With AM05, we obtain for InGaAsBi in No. 156 (at the lattice parameters of InGaPBi) a lowest optical phonon frequency at Γ (imaginary shown as negative) of 29.58 1/cm.
With DFT-r2SCAN, we obtain for EuMnCoP2 in I-4m2 (remark: doubtful: it relaxed to a cell whose proportions differ from the given one's by over 8%) a lowest optical phonon frequency at Γ (imaginary shown as negative) of 89.49 1/cm.